crystal	symmetry	system	functional	result
Nb6CN5	P2/m	-	PET-MAD-S 1.6 (machine-learned potential)	VRH shear modulus G 95.46 GPa; VRH-averaged elastic modulus E 256.1 GPa; Voigt-Reuss-Hill Poisson ratio ν_VRH 0.341; aggregate compressional wave velocity V_P 7.004 km s⁻¹; shear sound speed (polycrystalline) 3.438 km s⁻¹; Debye temperature Θ_D from the average sound velocity 517.5 K
Co₄NbTa	R3̄m, #166	+1.5% (0001) biaxial strain	AM05	total magnetic moment per atom 0.14 μB/atom
HfZr2SiO8	Pmm2	-	PBEsol	E_f -3.09 eV per atom
ZrCu₂Sb₂	P3̄m1, #164	-	LDA	D(E) averaged from about 0.2 eV below to about 0.2 eV above E_F 0.371 states/eV per atom